| Compound | Case | Method | Remark | Result |
|---|---|---|---|---|
| silanol-terminated SiO2(101) in the α-cristobalite structure, α_OH = 4.9 OH/nm² (single silanols only) | reaction O-Si(nPr)(OMe)2* + H → O-Si(OMe)2* + C3H8 (ligand's removal by a hydrogen atom; following O-H* + Si(nPr)(OMe)3 → O-Si(nPr)(OMe)2* + MeOH; the grafted Si is bonded to one O of the surface), 1.63 nm² cell | rev-vdW-DF2//r²SCAN+rVV10 | not checked against measurements | adsorption energy before reaction (negative if bound) -0.03 eV; reaction energy (from the separated reactants to the separated products) -0.55 eV; reaction energy (from the separated reactants to the adsorbed products, before desorption) -0.82 eV; desorption energy of the gaseous product 0.27 eV |
| (2×1) Si(100) with one chlorine atom chemisorbed on each atom of the surface dimers | etch step (*O)(*Si)(*SiCl)SiCl + HCl(g) → (*O)(*SiCl)SiCl2 + *SiH (HCl breaking the Si-Si back bond; O inserted in one of its back bonds), 1.18 nm² cell | RPBE//r²SCAN+rVV10 | not checked against measurements | adsorption energy before reaction (negative if bound) 0.06 eV; reaction energy (from the separated reactants to the product) 0.24 eV |